Calculated properties

Calculations on a Zn atom (bonded to 4 O; 3.75 Å from the defect) at interstitial H (charge -1; as H on metal; nearest metals Ga at 1.7 Å, Zn at 1.7 Å, Zn at 3.4 Å, In at 3.6 Å and Zn at 3.6 Å) in amorphous InGaZnO4 with a low mass density of 4.75 g cm⁻³ with LAK on r2SCAN geometries (remark: such values missed their lab check; a learned potential made the glass; usually not the lowest form at this charge) yield a C_Q(⁶⁷Zn) of -27.3 MHz.

With LAK on r2SCAN geometries, we obtain for a Zn atom (bonded to 5 O; to 4 O without the defect; 2.54 Å from the defect) at interstitial H (charge +1; as a hydroxyl; nearest metals Zn at 2.5 Å, Zn at 2.5 Å, Zn at 2.6 Å, Zn at 2.6 Å and Zn at 2.6 Å) in amorphous ternary oxide containing indium and zinc in a mole ratio of 1 to 3 (remark: such values missed their lab check; a learned potential made the glass; includes a lasting rearrangement of the glass) a C_Q(⁶⁷Zn) of 11.9 MHz.

With LAK on r2SCAN geometries, we obtain for a Zn atom (bonded to 5 O; to 4 O without the defect; 2.86 Å from the defect) at interstitial H (charge -1; as a hydroxyl; nearest metals Zn at 2.7 Å, In at 2.8 Å, In at 2.8 Å, In at 2.8 Å and Zn at 2.9 Å) in amorphous oxide with a metal composition of In:Ga:Zn = 5:1:3 (remark: such values missed their lab check; a learned potential made the glass; it may ionize in a larger cell; metals trap two of the electrons, and in HSE06 such forms are almost never as stable as charge +1; includes a lasting rearrangement of the glass) a C_Q(⁶⁷Zn) of -12.0 MHz.